## Zr(0001) on HfSiO4(100) (zircon structure)
r2SCAN+rVV10 results
remark: this method failed its lab check
work of separation: 1.77 J/m²
work of adhesion (at most twice the metal's surface energy): 1.77 J/m²
contact angle: 95 degrees

## Fe2P-type palladium silicide (10-10) grown on monoclinic cobalt monogermanide (110)
r2SCAN+rVV10 results
work of separation: 3.21 J/m²
shortest distance across: 2.26 Å
contact potential: -0.07 eV